r2SCAN gives NbNaTe2 [P6_3/mmc] a total magnetic moment per atom of 0.00 Bohr magnetons per atom.

PBE predicts that ZnIr2Ta [Fm-3m] has a total magnetic moment per atom of 0.00 Bohr magnetons per atom.

PBE predicts that Nb3B3C [Cmcm] has a total magnetic moment per atom of 0.00 Bohr magnetons per atom.

r²SCANh predicts that La3BN4 [R-3c] has a total magnetic moment per atom of 0.00 Bohr magnetons per atom.